Computed values

According to PBE+D3(BJ), hexagonal WPI (P-6m2) (P = 8 GPa) has a dilatation ΔV/V of -7.415 %.
At the PBE level, SnSi4C5 (R3m) (at 12 GPa) shows a dilatation ΔV/V of -5.530 %.
At the PBE level, tetragonal ordered Sr0.5Ca0.5HfO3 (P4/mmm) (P = 12 GPa) shows a dilatation ΔV/V of -6.143 %.
At the rev-vdW-DF2 level, tetragonal MgGeSn4O6 (P4mm) (P = 3 GPa) shows a dilatation ΔV/V of -8.243 %.
According to PBEsol, trigonal Pt-Ni-Cu-Al compound Pt2NiCuAl5 (P3m1) (P = 1.5 GPa) has a dilatation ΔV/V of -1.116 %.
At the PBEsol level, LaRh3 (R-3m) (at 12 GPa) shows a dilatation ΔV/V of -6.009 %.
According to PBE, AgInPCl (P-6m2) (at 4 GPa) has a dilatation ΔV/V of -8.027 %.
According to rev-vdW-DF2, trigonal ordered Ga1.5Al1.5N2Sb (P3m1) (P = 4 GPa) has a dilatation ΔV/V of -5.070 %.
According to PBEsol, rhombohedral zinc metastannate (ZnSnO3) (R32) (P = 7.5 GPa) has a dilatation ΔV/V of -3.950 %.
At the PBE level, hexagonal manganese monosulfide (MnS) (P6_3/mmc) (P = 20 GPa) shows a dilatation ΔV/V of -26.54 %.
According to PBE, YLuGa2O6 (I-42m) (at 10 GPa) has a dilatation ΔV/V of -5.033 %.
At the PBEsol level, tetragonal BaCuSnO4 (barium copper tin oxide) (I4mm) (P = 2.5 GPa) shows a dilatation ΔV/V of -1.859 %.
At the r²SCAN level, tetragonal Ti2BiAlO6 (titanium bismuth aluminum oxide) (P4/mmm) (P = 2.5 GPa) shows a dilatation ΔV/V of -1.280 %.
At the PBE level, SnSiGe2 (P3m1) (at 6 GPa) shows a dilatation ΔV/V of -8.369 %.
At the PBEsol level, rhombohedral LiVSe2 (lithium vanadium selenide) (R-3m) (P = 6 GPa) shows a dilatation ΔV/V of -8.490 %.
According to PBE+D3(BJ), rhombohedral ordered AlSe0.5S0.5 (R3m) (P = 1.5 GPa) has a dilatation ΔV/V of -4.195 %.
According to rev-vdW-DF2, trigonal Sn2Si4C3Ge3 (P3m1) (P = 4 GPa) has a dilatation ΔV/V of -4.742 %.
According to r²SCAN, tetragonal zirconium trialuminide (P = 5 GPa) has a dilatation ΔV/V of -4.081 %.
According to PBE, hexagonal ordered CoNiSi0.5Ge0.5 (P-6m2) (P = 4 GPa) has a dilatation ΔV/V of -1.902 %.
At the PBE+D3(BJ) level, MoReS4 (P-3m1) (at 2 GPa) shows a dilatation ΔV/V of -3.237 %.
According to r²SCAN, tetragonal InCuO (indium copper oxide) (P4_322) (P = 1.5 GPa) has a dilatation ΔV/V of -2.562 %.
At the PBE level, CdIn2GeO6 (P-6m2) (at 8 GPa) shows a dilatation ΔV/V of -6.442 %.
According to r2SCAN+D3(BJ), In2Ga2N3As (P3m1) (at 3 GPa) has a dilatation ΔV/V of -3.909 %.
According to PBE, Pb4SnS5 (I4/mmm) (at 4 GPa) has a dilatation ΔV/V of -6.547 %.
According to PBE, tetragonal Sr2TiSnO6 (strontium titanium tin oxide) (I4/m) (P = 4 GPa) has a dilatation ΔV/V of -2.459 %.
At the PBEsol level, tetragonal Ba3ZrSn2O9 (barium zirconium tin oxide) (P4/mmm) (P = 2 GPa) shows a dilatation ΔV/V of -1.244 %.
At the PBEsol level, In4Cl3Br (P4/mmm) (at 4.5 GPa) shows a dilatation ΔV/V of -10.84 %.
At the r²SCAN level, rhombohedral Ag-Cu-Ni-Sn compound AgCuNiSn (R3m) (P = 20 GPa) shows a dilatation ΔV/V of -11.36 %.
At the PBE level, tetragonal PbSrZr2O6 (lead strontium zirconium oxide) (P4/mmm) (P = 3 GPa) shows a dilatation ΔV/V of -1.852 %.
According to PBE, rhombohedral ordered LiTa0.5Nb0.5O3 (R-3) (P = 8 GPa) has a dilatation ΔV/V of -4.928 %.
At the PBE level, tetragonal ordered Ba0.5Ca0.5ZrO3 (P4/mmm) (P = 10 GPa) shows a dilatation ΔV/V of -5.642 %.
At the PBEsol level, rhombohedral Mn-Co-Pt-Al compound MnCoPt4Al2 (R-3m) (P = 15 GPa) shows a dilatation ΔV/V of -6.052 %.